Task: estimate the DD-RSH-CAM result for fluorine incorporated on the antimony sublattice in ordered AlSb₀.₇₅As₀.₂₅ in P-43m (ordered alloy).
Answer: nearest-neighbour F–Al distance, charge state +2 1.85 Å, F dopant offset from the lattice site at q = +2 1.19 Å, nearest-neighbour F–Al distance, charge state 0 1.87 Å, F dopant offset from the lattice site at q = 0 1.40 Å, nearest-neighbour F–Al distance, charge state -2 1.74 Å and F dopant offset from the lattice site at q = -2 1.31 Å